Computed values

6.25 cat.% Gd + 6.25 cat.% Sc co-doped tetragonal ZrO2 (P42/nmc) with compensating O vacancies on 3.12% of O sites, fully relaxed, single Zr28Gd2Sc2O62 SQS by DFT (LDA) (remark: not checked against measurements) => average ion-clamped dielectric constant ε∞ 5.46
m-phase ZrO2 (P21/c) containing indium at 6.25% and tantalum at 6.25% of all cations, fully relaxed, single Zr28In2Ta2O64 SQS by DFT-HSE06 (remark: not checked against measurements) => average ion-clamped dielectric constant ε∞ 4.53
HfO2 in the tetragonal P42/nmc structure with Ca replacing 3.12% of the cations, charge-balanced by vacancies on 1.56% of the O sites, coherent with the (111) plane of the polar phase at +1% biaxial strain, in its own most stable orientation, one SQS supercell (Hf31CaO63) by DFT-r2SCAN (remark: not checked against measurements; the tetragonal cell is distorted, and is tetragonal only on average) => average ion-clamped dielectric constant ε∞ 4.64
Pca2₁ HfO2 with 18.8% Er on cation sites, compensated by vacancies on 4.69% of O sites, fully relaxed, single Hf26Er6O61 SQS by r2SCAN+rVV10 (remark: not checked against measurements; the polar phase is strongly distorted) => average ion-clamped dielectric constant ε∞ 4.56
Pca2₁ Hf0.5Zr0.5O2 with 12.5% Bi on cation sites, compensated by vacancies on 3.12% of O sites, fully relaxed, single Hf14Zr14Bi4O62 SQS by r2SCAN+rVV10 (remark: not checked against measurements) => average ion-clamped dielectric constant ε∞ 5.07
ZrO2 in the tetragonal P42/nmc structure with Gd replacing 6.25% of the cations, charge-balanced by vacancies on 1.56% of the O sites, coherent with the (111) plane of the polar phase at +3% biaxial strain, in its own most stable orientation, one SQS supercell (Zr30Gd2O63) by DFT-PBEsol (remark: not checked against measurements; the tetragonal cell is distorted, and is tetragonal only on average) => average ion-clamped dielectric constant ε∞ 5.38
Ce:HfO2 in the monoclinic P21/c structure at 12.5% cation substitution, the dopants filling consecutive adjacent cation planes normal to the polar phase's c axis, no external stress, supercell composition Hf28Ce4O64 by DFT-r2SCAN (remark: not checked against measurements) => average ion-clamped dielectric constant ε∞ 4.81
tetragonal (P42/nmc) Hf0.5Zr0.5O2 with Al on 6.25% of the cation sites and compensating vacancies on 1.56% of the O sites, clamped to the polar phase's (111) plane at -2% biaxial strain, in its own lowest orientation, one quasi-random Hf15Zr15Al2O63 cell by DFT-PBEsol (remark: not checked against measurements; the tetragonal cell is distorted, and is tetragonal only on average) => average ion-clamped dielectric constant ε∞ 5.14
ZrO2 in the tetragonal P42/nmc structure with Bi replacing 6.25% of the cations, charge-balanced by vacancies on 1.56% of the O sites, fully relaxed, single Zr30Bi2O63 SQS by DFT-r2SCAN (remark: not checked against measurements; the tetragonal cell is distorted, and is tetragonal only on average) => average ion-clamped dielectric constant ε∞ 5.14
Hf0.5Zr0.5O2 in the tetragonal P42/nmc structure with Sr replacing 3.12% of the cations, charge-balanced by vacancies on 1.56% of the O sites, coherent with the (111) plane of the polar phase at -1% biaxial strain, in its own most stable orientation, one SQS supercell (Zr16Hf15SrO63) by DFT-r2SCAN (remark: not checked against measurements; the tetragonal cell is distorted, and is tetragonal only on average) => average ion-clamped dielectric constant ε∞ 4.84
12.5 cat.% Y + 6.25 cat.% Ce co-doped tetragonal HfO2 (P42/nmc) with compensating O vacancies on 3.12% of O sites, fully relaxed, single Hf26Y4Ce2O62 SQS by DFT-PBEsol (remark: not checked against measurements; the tetragonal cell is distorted, and is tetragonal only on average) => average ion-clamped dielectric constant ε∞ 5.22
monoclinic (P21/c) ZrO2 with Y on 12.5% and Ti on 6.25% of cation sites and compensating vacancies on 3.12% of O sites, fully relaxed, single Zr26Y4Ti2O62 SQS by DFT-r2SCAN (remark: not checked against measurements) => average ion-clamped dielectric constant ε∞ 4.74
Hf0.5Zr0.5O2 in the tetragonal P42/nmc structure with Ga replacing 12.5% of the cations, charge-balanced by vacancies on 3.12% of the O sites, coherent with the (111) plane of the polar phase at 0% biaxial strain, in its own most stable orientation, one SQS supercell (Hf14Zr14Ga4O62) by DFT-r2SCAN (remark: not checked against measurements; the tetragonal cell is distorted, and is tetragonal only on average) => average ion-clamped dielectric constant ε∞ 4.74
HfO2 (polar orthorhombic, Pca2_1) co-doped with La on 6.25% and Al on 6.25% of cation sites, with charge-compensating vacancies on 3.12% of the O sublattice, fully relaxed, single Hf28La2Al2O62 SQS by r2SCAN+rVV10 (remark: not checked against measurements; the polar phase is strongly distorted) => average ion-clamped dielectric constant ε∞ 4.59
Nd-doped monoclinic HfO2 (P21/c) with Nd on 6.25% of cation sites and charge-compensating vacancies on 1.56% of O sites, fully relaxed, single Hf30Nd2O63 SQS by r2SCAN+rVV10 (remark: not checked against measurements) => average ion-clamped dielectric constant ε∞ 4.56
germanium-doped Hf0.5Zr0.5O2 in the polar Pca2_1 phase, Ge on 3.12% of cation sites, fully relaxed, single Zr16Hf15GeO64 SQS by DFT (LDA) (remark: not checked against measurements) => average ion-clamped dielectric constant ε∞ 5.32